HSE06 on r2SCAN geometries gives an O atom (bonded to 4 In; 2.89 Å from the defect) at an O vacancy (charge 0; the missing O was bonded to 2 In and 1 Ga; nearest metals Ga at 1.5 Å, In at 1.6 Å, In at 2.3 Å, In at 3.2 Å and In at 3.5 Å) in amorphous 10:1:1 indium-gallium-zinc oxide (remark: such values missed their lab check; a learned potential made the glass) a ¹⁷O quadrupole coupling C_Q (eQV_zz/h) of -2.05 MHz.
HSE06 on r2SCAN geometries predicts that an O atom (bonded to 2 In and 2 Ga at 1.87 to 2.21 Å) in amorphous 1:4:1 indium-gallium-zinc oxide (quenched, defect-free, sample ID 7) (remark: such values missed their lab check; a learned potential made the glass) has a ¹⁷O quadrupole coupling C_Q (eQV_zz/h) of -2.91 MHz.
HSE06 on r2SCAN geometries predicts that an O atom (bonded to 1 Ga and 3 Zn; 3.73 Å from the defect) at interstitial H (charge -1; as a hydroxyl; nearest metals Zn at 2.3 Å, Zn at 2.3 Å, Zn at 2.4 Å, Zn at 2.6 Å and Zn at 2.9 Å) in amorphous Ga-Zn oxide (Ga:Zn = 1:5) (remark: such values missed their lab check; a learned potential made the glass; it may ionize in a larger cell; metals trap two of the electrons, and in HSE06 such forms are almost never as stable as charge +1; includes a lasting rearrangement of the glass) has a ¹⁷O quadrupole coupling C_Q (eQV_zz/h) of 3.17 MHz.
DFT-r2SCAN predicts that an O atom (bonded to 3 Ga at 1.89 to 1.94 Å) in amorphous InGaO_x (In/Ga = 1/2) (quenched, defect-free, sample ID 5) (remark: such values missed their lab check; a learned potential made the glass) has a ¹⁷O quadrupole coupling C_Q (eQV_zz/h) of 3.29 MHz and an EFG tensor asymmetry of 0.26.
HSE06 on r2SCAN geometries predicts that an O atom (of a hydroxyl; neighbours Ga at 1.99 Å (which has 5 O), Ga at 2.18 Å (6 O), In at 2.25 Å (6 O); H at 0.967 Å; 0.97 Å from the defect) at interstitial H (charge -1; as a hydroxyl; nearest metals Ga at 2.4 Å, Ga at 2.7 Å, In at 2.7 Å, Ga at 2.8 Å and In at 3.2 Å) in amorphous InGaO_x (In/Ga = 1/5) (remark: such values missed their lab check; a learned potential made the glass; it may ionize in a larger cell; metals trap two of the electrons, and in HSE06 such forms are almost never as stable as charge +1) has a ¹⁷O quadrupole coupling C_Q (eQV_zz/h) of -6.67 MHz and an EFG tensor asymmetry of 0.46.
LAK on r2SCAN geometries predicts that an O atom (bonded to 3 In and 1 Ga; 2.74 Å from the defect) at interstitial H (charge -1; as a hydroxyl; nearest metals Ga at 2.3 Å, Ga at 2.4 Å, In at 2.8 Å, In at 3.0 Å and In at 3.1 Å) in amorphous InGaO_x (In/Ga = 3/1) (remark: such values missed their lab check; a learned potential made the glass; it may ionize in a larger cell; metals trap two of the electrons, and in HSE06 such forms are almost never as stable as charge +1) has a ¹⁷O quadrupole coupling C_Q (eQV_zz/h) of 3.21 MHz.
LAK on r2SCAN geometries gives an O atom (bonded to 2 Ga and 1 Zn; 3.68 Å from the defect) at interstitial H (charge -1; as a hydroxyl; nearest metals Zn at 2.4 Å, Ga at 2.4 Å, Zn at 2.4 Å, Zn at 2.6 Å and Ga at 3.2 Å) in amorphous GaZnO_x (Ga/Zn = 1/1) (remark: such values missed their lab check; a learned potential made the glass; metals trap two of the electrons; includes a lasting rearrangement of the glass) a ¹⁷O quadrupole coupling C_Q (eQV_zz/h) of 4.55 MHz.
DFT-r2SCAN predicts that an O atom (bonded to 2 In and 2 Ga at 1.85 to 2.36 Å) in amorphous 1:2:1 indium-gallium-zinc oxide (quenched, defect-free, sample ID 5) (remark: such values missed their lab check; a learned potential made the glass) has a ¹⁷O quadrupole coupling C_Q (eQV_zz/h) of -2.09 MHz and an EFG tensor asymmetry of 0.71.
HSE06 on r2SCAN geometries predicts that an O atom (bonded to 2 In and 1 Ga at 1.85 to 2.14 Å) in amorphous In-Ga-Zn oxide (In:Ga:Zn = 2:3:1) (defect-free, quenched sample 7) (remark: such values missed their lab check; a learned potential made the glass) has a ¹⁷O quadrupole coupling C_Q (eQV_zz/h) of 4.42 MHz.
HSE06 on r2SCAN geometries gives an O atom (bonded to 3 Ga at 1.86 to 1.90 Å) in amorphous-phase Ga2O3 (quenched, defect-free, sample ID 6) (remark: such values missed their lab check; a learned potential made the glass) a ¹⁷O quadrupole coupling C_Q (eQV_zz/h) of 6.48 MHz.
HSE06 on r2SCAN geometries gives an O atom (bonded to 3 Ga; 2.79 Å from the defect) at an O vacancy (charge +2; the missing O was bonded to 3 Ga; nearest metals Ga at 1.8 Å, Ga at 2.0 Å, Ga at 2.4 Å, Ga at 3.2 Å and Ga at 3.2 Å) in amorphous GaZnO_x (Ga/Zn = 5/1) (remark: such values missed their lab check; a learned potential made the glass) a ¹⁷O quadrupole coupling C_Q (eQV_zz/h) of 6.67 MHz.
LAK on r2SCAN geometries predicts that an O atom (bonded to 1 Ga and 2 Zn; 3.08 Å from the defect) at interstitial H (charge +1; as a hydroxyl; nearest metals Zn at 2.4 Å, Ga at 2.5 Å, In at 2.7 Å, In at 2.7 Å and In at 3.0 Å) in amorphous In-Ga-Zn oxide (In:Ga:Zn = 5:1:6) (remark: such values missed their lab check; a learned potential made the glass; includes a lasting rearrangement of the glass) has a ¹⁷O quadrupole coupling C_Q (eQV_zz/h) of 4.27 MHz.
HSE06 on r2SCAN geometries gives an O atom (bonded to 1 In and 2 Ga; 2.93 Å from the defect) at interstitial H (charge -1; as a hydroxyl; nearest metals In at 2.4 Å, In at 2.5 Å, In at 2.5 Å, In at 2.6 Å and Ga at 3.0 Å) in amorphous InGaO_x (In/Ga = 2/1) (remark: such values missed their lab check; a learned potential made the glass; metals trap two of the electrons, and in HSE06 such forms are almost never as stable as charge +1; includes a lasting rearrangement of the glass; the sign means little, as η is near 1) a ¹⁷O quadrupole coupling C_Q (eQV_zz/h) of 3.98 MHz.
HSE06 on r2SCAN geometries gives an O atom (bonded to 1 Ga and 2 Zn; 2.42 Å from the defect) at interstitial H (charge +1; as a hydroxyl; nearest metals Zn at 2.4 Å, Zn at 2.5 Å, Zn at 2.6 Å, Zn at 3.2 Å and Zn at 3.2 Å) in amorphous GaZnO_x (Ga/Zn = 1/2) (remark: such values missed their lab check; a learned potential made the glass) a ¹⁷O quadrupole coupling C_Q (eQV_zz/h) of -5.67 MHz.
DFT-r2SCAN gives an O atom (bonded to 1 Ga and 3 Zn; 2.81 Å from the defect) at an O vacancy holding one H (charge +1; as H on metal; the missing O was bonded to 1 In, 1 Ga and 1 Zn; nearest metals Ga at 1.9 Å, Zn at 2.2 Å, Zn at 2.7 Å, In at 3.0 Å and Ga at 3.7 Å) in amorphous 2:1:2 indium-gallium-zinc oxide (remark: such values missed their lab check; a learned potential made the glass) a ¹⁷O quadrupole coupling C_Q (eQV_zz/h) of 4.16 MHz and an EFG tensor asymmetry of 0.54.
LAK on r2SCAN geometries gives an O atom (bonded to 2 In and 1 Zn; 3.77 Å from the defect) at two interstitial H from a split H2 (charge 0; as one H on metal and a hydroxyl; the metals nearest to either H are Zn at 1.7 Å, Zn at 1.8 Å, Zn at 2.2 Å, In at 2.6 Å and In at 2.8 Å) in amorphous 2:1:3 indium-gallium-zinc oxide (remark: such values missed their lab check; a learned potential made the glass; the sign means little, as η is near 1) a ¹⁷O quadrupole coupling C_Q (eQV_zz/h) of 4.18 MHz.
LAK on r2SCAN geometries gives an O atom (bonded to 3 In; 2.69 Å from the defect) at an O vacancy holding two H (charge 0; as two H on metals; the missing O was bonded to 3 In; nearest metals In at 1.9 Å, In at 2.1 Å, In at 2.3 Å, In at 3.1 Å and Ga at 3.4 Å) in amorphous 2:1:1 indium-gallium-zinc oxide (remark: such values missed their lab check; a learned potential made the glass) a ¹⁷O quadrupole coupling C_Q (eQV_zz/h) of 3.59 MHz.
LAK on r2SCAN geometries predicts that an O atom (bonded to 4 Zn; 3.97 Å from the defect) at an O vacancy with one H 2.3 Å away (charge -1; as H on metal; the missing O was bonded to 1 In and 3 Zn; the metals nearest to the vacant site are In at 1.5 Å, Zn at 1.7 Å, Zn at 1.9 Å, Zn at 2.4 Å and Zn at 3.4 Å) in amorphous InZnO_x (In/Zn = 1/1) (remark: such values missed their lab check; a learned potential made the glass; it may ionize in a larger cell; metals trap two of the electrons, and in HSE06 such forms are almost never as stable as charge +1) has a ¹⁷O quadrupole coupling C_Q (eQV_zz/h) of 2.02 MHz.
DFT-r2SCAN gives an O atom (bonded to 2 In and 1 Ga; 2.97 Å from the defect) at an O vacancy with one H 2.4 Å away (charge -1; as H on metal; the missing O was bonded to 1 In and 2 Ga; the metals nearest to the vacant site are Ga at 1.3 Å, In at 1.9 Å, Ga at 2.2 Å, Ga at 3.6 Å and In at 3.6 Å) in amorphous InGaO_x (In/Ga = 1/1) (remark: such values missed their lab check; a learned potential made the glass; metals trap two of the electrons, and in HSE06 such forms are almost never as stable as charge +1) a ¹⁷O quadrupole coupling C_Q (eQV_zz/h) of 5.66 MHz and an EFG tensor asymmetry of 0.06.
HSE06 on r2SCAN geometries gives an O atom (bonded to 1 In, 1 Ga and 2 Zn; to 1 In, 1 Ga and 1 Zn without the defect; 2.96 Å from the defect) at an O vacancy with one H 2.7 Å away (charge -1; as H on metal; the missing O was bonded to 2 In and 1 Ga; the metals nearest to the vacant site are In at 1.5 Å, Ga at 1.7 Å, In at 2.9 Å, Zn at 3.2 Å and In at 3.3 Å) in amorphous 3:1:1 indium-gallium-zinc oxide (remark: such values missed their lab check; a learned potential made the glass; metals trap two of the electrons, and in HSE06 such forms are almost never as stable as charge +1; includes a lasting rearrangement of the glass) a ¹⁷O quadrupole coupling C_Q (eQV_zz/h) of 4.75 MHz.
LAK on r2SCAN geometries predicts that an O atom (bonded to 2 Ga and 1 Zn; 2.93 Å from the defect) at interstitial H (charge +1; as a hydroxyl; nearest metals Ga at 2.4 Å, In at 2.6 Å, Ga at 2.7 Å, Zn at 2.9 Å and Ga at 3.2 Å) in amorphous 1:3:2 indium-gallium-zinc oxide (remark: such values missed their lab check; a learned potential made the glass) has a ¹⁷O quadrupole coupling C_Q (eQV_zz/h) of -4.31 MHz.
DFT-r2SCAN predicts that an O atom (bonded to 4 In and 1 Zn at 2.17 to 2.51 Å) in amorphous 5:1:3 indium-gallium-zinc oxide (quenched, defect-free, sample ID 5) (remark: such values missed their lab check; a learned potential made the glass; the sign means little, as η is near 1) has a ¹⁷O quadrupole coupling C_Q (eQV_zz/h) of -1.57 MHz and an EFG tensor asymmetry of 0.99.
HSE06 on r2SCAN geometries gives an O atom (bonded to 2 Ga and 1 Zn; 3.16 Å from the defect) at an O vacancy (charge +2; the missing O was bonded to 1 Ga and 2 Zn; nearest metals Zn at 2.1 Å, Zn at 2.3 Å, Ga at 2.9 Å, Zn at 3.1 Å and Zn at 3.2 Å) in amorphous In-Ga-Zn oxide (In:Ga:Zn = 1:1:4) (remark: such values missed their lab check; a learned potential made the glass) a ¹⁷O quadrupole coupling C_Q (eQV_zz/h) of 4.70 MHz.
DFT-r2SCAN gives an O atom (bonded to 1 In and 3 Zn; 2.58 Å from the defect) at interstitial H (charge -1; as H on metal; nearest metals Zn at 1.7 Å, Zn at 1.8 Å, Zn at 1.9 Å, Zn at 2.4 Å and Ga at 3.1 Å) in amorphous 1:3:6 indium-gallium-zinc oxide (remark: such values missed their lab check; a learned potential made the glass; usually not the lowest form at this charge; includes a lasting rearrangement of the glass) a ¹⁷O quadrupole coupling C_Q (eQV_zz/h) of 2.33 MHz and an EFG tensor asymmetry of 0.45.